Calculated properties

transition-state theory on r2SCAN+rVV10 predicts that the etch step (*O)2Si(OH)2 + HF(g) → (*O)2SiF(OH) + H2O(g) (HF replacing OH, with a neighbouring group of the surface as the proton's relay) on amorphous SiO2 with 4.1 OH per nm² (at a site where one Si atom starts bonded to O at 1.60, O at 1.63, O at 1.64, O at 1.64 Å, 1.45 nm² cell) (remark: this method missed its lab check on barriers; one patch of a glass that a learned potential made; one site of one small amorphous model; the surface is metastable, as it has a lower form) has a lg(r/s⁻¹) per free surface site at 250 °C, starting from the gas at a pressure of 1 Torr of 1.4, a lg(r/s⁻¹) per free surface site at 600 °C, starting from the gas at a pressure of 1 Torr of 1.5, a log10 of the first-order rate constant in s⁻¹ for reaction of the adsorbed reactant at 25 °C of -1.5, a log10 of the first-order rate constant in s⁻¹ for reaction of the adsorbed reactant at 250 °C of 3.9 and a log10 of the first-order rate constant in s⁻¹ for reaction of the adsorbed reactant at 600 °C of 6.8.